{"compound": "reaction of gaseous NbBr₅ with 9/2 SiH₃CH₃(g) to give solid NbSi₂, 5/2 SiBr₂(g), 27/4 H₂(g) and 9/2 CH₃(g)", "method": "optB88-vdW//rev-vdW-DF2", "remark": "this method missed its lab check, putting depositions too far uphill", "reaction energy without zero-point or thermal corrections [eV]": 11.48, "Gibbs reaction energy at 200 °C, all gases at 1 bar each [eV]": 5.50, "Gibbs reaction energy at 300 °C, all gases at 1 bar each [eV]": 4.43, "Gibbs reaction energy at 400 °C, all gases at 1 bar each [eV]": 3.35}
{"compound": "the reaction Ru(PhEt)(chd)(g) + 5/2 CH3OH(g) → Ru(s) + 7 C2H4(g) + 5/2 CO(g)", "system": "PhEt: ethylbenzene, chd: 1,3-cyclohexadiene", "method": "r2SCAN+rVV10//rev-vdW-DF2", "remark": "this method missed its lab check, putting depositions too far uphill", "reaction energy without zero-point or thermal corrections [eV]": 6.12, "Gibbs reaction energy at 200 °C, all gases at 1 bar each [eV]": 0.68, "Gibbs reaction energy at 300 °C, all gases at 1 bar each [eV]": -0.32, "Gibbs reaction energy at 400 °C, all gases at 1 bar each [eV]": -1.31}
{"compound": "the reaction 2 [Al(N(CH3)2)3]2(g) + TiCl4(g) → TiAl2(s) + 2 Al(N(CH3)2)Cl2(g) + 10 CH3NCH2(g) + 5 H2(g)", "method": "rev-vdW-DF2", "remark": "this method missed its lab check, putting depositions too far uphill", "reaction energy without zero-point or thermal corrections [eV]": 17.37, "Gibbs reaction energy at 200 °C, all gases at 1 bar each [eV]": 4.87, "Gibbs reaction energy at 300 °C, all gases at 1 bar each [eV]": 2.66, "Gibbs reaction energy at 400 °C, all gases at 1 bar each [eV]": 0.44}
{"compound": "reaction Rh(acac)3(g) + Al(CH3CH(CH2)CH3)3(g) → RhAl(s) + 3 CH2CCH2(g) + 6 C2H4(g) + 6 CO(g) + 6 H2(g)", "system": "acac: acetylacetonate", "method": "optB88-vdW//rev-vdW-DF2", "remark": "this method missed its lab check, putting depositions too far uphill", "reaction energy without zero-point or thermal corrections [eV]": 17.76, "Gibbs reaction energy at 200 °C, all gases at 1 bar each [eV]": 1.65, "Gibbs reaction energy at 300 °C, all gases at 1 bar each [eV]": -1.20, "Gibbs reaction energy at 400 °C, all gases at 1 bar each [eV]": -4.04}
{"compound": "reaction MoCl5(g) + 5/2 H2(g) → Mo(s) + 5 HCl(g)", "method": "r2SCAN+rVV10//rev-vdW-DF2", "remark": "this method missed its lab check, putting depositions too far uphill", "reaction energy without zero-point or thermal corrections [eV]": 0.77, "Gibbs reaction energy at 200 °C, all gases at 1 bar each [eV]": -0.23, "Gibbs reaction energy at 300 °C, all gases at 1 bar each [eV]": -0.45, "Gibbs reaction energy at 400 °C, all gases at 1 bar each [eV]": -0.65}
{"compound": "reaction 1/2 [RhCl(CO)2]2(g) + 1/2 H2O(g) → Rh(s) + 1/2 CO2(g) + 3/2 CO(g) + HCl(g)", "method": "RPBE//rev-vdW-DF2", "remark": "this method missed its lab check, putting depositions too far uphill", "reaction energy without zero-point or thermal corrections [eV]": 1.32, "Gibbs reaction energy at 200 °C, all gases at 1 bar each [eV]": -0.11, "Gibbs reaction energy at 300 °C, all gases at 1 bar each [eV]": -0.37, "Gibbs reaction energy at 400 °C, all gases at 1 bar each [eV]": -0.63}
{"compound": "reaction Ir(CH2CHCHCH2)Cp(g) + 3 CH3OH(g) → Ir(s) + 9/2 C2H2(g) + 3 CO(g) + 7 H2(g)", "method": "RPBE//rev-vdW-DF2", "remark": "this method missed its lab check, putting depositions too far uphill", "reaction energy without zero-point or thermal corrections [eV]": 12.49, "Gibbs reaction energy at 200 °C, all gases at 1 bar each [eV]": 3.56, "Gibbs reaction energy at 300 °C, all gases at 1 bar each [eV]": 2.10, "Gibbs reaction energy at 400 °C, all gases at 1 bar each [eV]": 0.61}
{"compound": "reaction Ir(EtCp)(cod)(g) + AlCl3(g) + 6 H2(g) → IrAl(s) + 15/2 C2H4(g) + 3 HCl(g)", "system": "cod: 1,5-cyclooctadiene", "method": "r2SCAN+rVV10//rev-vdW-DF2", "remark": "this method missed its lab check, putting depositions too far uphill", "reaction energy without zero-point or thermal corrections [eV]": 3.43, "Gibbs reaction energy at 200 °C, all gases at 1 bar each [eV]": 0.80, "Gibbs reaction energy at 300 °C, all gases at 1 bar each [eV]": 0.18, "Gibbs reaction energy at 400 °C, all gases at 1 bar each [eV]": -0.42}
{"compound": "reaction 3 Al(N(CH3)2)3(g) + Ni(CH2CHCH2)Cp(g) → NiAl3(s) + 17/5 CpH(g) + 9 HCN(g) + 173/10 H2(g)", "method": "rev-vdW-DF2", "remark": "this method missed its lab check, putting depositions too far uphill", "reaction energy without zero-point or thermal corrections [eV]": 22.90, "Gibbs reaction energy at 200 °C, all gases at 1 bar each [eV]": 1.78, "Gibbs reaction energy at 300 °C, all gases at 1 bar each [eV]": -1.72, "Gibbs reaction energy at 400 °C, all gases at 1 bar each [eV]": -5.24}
{"compound": "reaction 27/2 NiSi2(s) + Ni(dmap)2(g) → 1/2 Si3N4(s) + 29/2 NiSi(s) + SiO2(s) + 10 SiC(s) + 12 H2(g)", "system": "dmap: 1-dimethylamino-2-propoxide", "method": "r2SCAN+rVV10//rev-vdW-DF2", "remark": "this method missed its lab check, putting depositions too far uphill", "reaction energy without zero-point or thermal corrections [eV]": -12.01, "Gibbs reaction energy at 200 °C, all gases at 1 bar each [eV]": -20.13, "Gibbs reaction energy at 300 °C, all gases at 1 bar each [eV]": -21.27, "Gibbs reaction energy at 400 °C, all gases at 1 bar each [eV]": -22.43}
{"compound": "reaction 11/2 [Al(N(CH3)2)3]2(g) + 2 TaF5(g) → Ta2Al(s) + 10 Al(N(CH3)2)2F(g) + 13 CH3NCH2(g) + 13/2 H2(g)", "method": "RPBE//rev-vdW-DF2", "remark": "this method missed its lab check, putting depositions too far uphill", "reaction energy without zero-point or thermal corrections [eV]": 16.36, "Gibbs reaction energy at 200 °C, all gases at 1 bar each [eV]": -4.11, "Gibbs reaction energy at 300 °C, all gases at 1 bar each [eV]": -7.83, "Gibbs reaction energy at 400 °C, all gases at 1 bar each [eV]": -11.54}
{"compound": "reaction Ni(PF₃)₄(g) + 2 SiH₂I₂(g) → NiSi₂(s) + 4 PF₃(g) + 4 HI(g), per Ni(PF₃)₄ consumed", "method": "r2SCAN+rVV10//rev-vdW-DF2", "remark": "this method missed its lab check, putting depositions too far uphill", "reaction energy without zero-point or thermal corrections [eV]": 4.02, "Gibbs reaction energy at 200 °C, all gases at 1 bar each [eV]": 0.28, "Gibbs reaction energy at 300 °C, all gases at 1 bar each [eV]": -0.41, "Gibbs reaction energy at 400 °C, all gases at 1 bar each [eV]": -1.09}